Simulation summary

Formula & Symmetry & System & Functional & Remark & Result \\
\hline
orthorhombic Ca$_{2}$Pt$_{5}$AuAl$_{4}$ & #65 & - & optB88-vdW & doubtful & DOS within ~0.4 eV of E$_{F}$ 0.308 states/eV per atom \\
monoclinic Mg$_{6}$Ga$_{3}$Si$_{2}$Ge & #5 & - & BEEF-vdW & - & DOS within ~0.4 eV of E$_{F}$ 0.226 states/eV per atom \\
hexagonal Hf$_{2}$Ta$_{3}$NbN$_{6}$ & #187 & - & DFT (PBEsol) & - & DOS within ~0.4 eV of E$_{F}$ 0.265 states/eV per atom; G$_{Hill}$ 200.0 GPa; isotropic Young's modulus in the Voigt–Reuss–Hill (VRH) scheme 498.6 GPa; elastic modulus C$_{11}$ 615.9 GPa; elastic modulus C$_{12}$ 201.6 GPa; elastic modulus C$_{13}$ 166.2 GPa \\
hexagonal AgMg$_{5}$ & #189 & - & OFR2 & - & DOS within ~0.4 eV of E$_{F}$ 0.295 states/eV per atom \\
tetragonal Ti$_{2}$Nb$_{4}$NiRu$_{5}$ & #139 & - & optB86b-vdW & - & DOS within ~0.4 eV of E$_{F}$ 0.867 states/eV per atom \\
monoclinic CuRuCo$_{4}$Ni$_{4}$ & #10 & - & PBEsol+SOC & - & DOS within ~0.4 eV of E$_{F}$ 1.256 states/eV per atom; largest atomic spin magnetic moment 1.653 Bohr magnetons; largest single-atom μ$_{orb}$ (magnitude) 0.073 Bohr magnetons \\
orthorhombic Mo$_{5}$Si & #65 & - & DFT-LDA & - & DOS within ~0.4 eV of E$_{F}$ 0.802 states/eV per atom \\
monoclinic Sn$_{3}$Si$_{3}$GeC$_{3}$ & #8 & - & HSE06 hybrid DFT & - & DOS within ~0.4 eV of E$_{F}$ 0.125 states/eV per atom \\
orthorhombic TaTiB$_{4}$ & #51 & superlattice, 2/2 stacking & AM05+SOC & - & DOS within ~0.4 eV of E$_{F}$ 0.243 states/eV per atom \\
MnP-type PtGe & Pnma & - & DFT (PBEsol) & - & DOS within ~0.4 eV of E$_{F}$ 0.275 states/eV per atom \\
Mg6Hf2ZrIn3 & C2/m & - & OFR2 & - & DOS within ~0.4 eV of E$_{F}$ 0.435 states/eV per atom \\
Mg6NbV2Pb3 & C2/m & on the lattice of Mg6Ti2NbPb3 & optB86b-vdW & - & DOS within ~0.4 eV of E$_{F}$ 0.700 states/eV per atom; spin polarization near the Fermi level 28.97 %; largest atomic spin magnetic moment 2.270 Bohr magnetons \\
tetragonal Ru$_{3}$HgSiGe & #139 & - & DFT-LDA & - & DOS within ~0.4 eV of E$_{F}$ 0.646 states/eV per atom \\
Y4MnFeZn2C2 & I4/mmm & - & DFT-LDA & - & DOS within ~0.4 eV of E$_{F}$ 0.646 states/eV per atom; largest atomic spin magnetic moment 0.000 Bohr magnetons \\
rock-salt vanadium carbide & #225 & - & r²SCAN-L & - & DOS within ~0.4 eV of E$_{F}$ 0.587 states/eV per atom \\
trigonal NbSSe & #156 & - & HSE06+D3(BJ) & - & DOS within ~0.4 eV of E$_{F}$ 0.596 states/eV per atom \\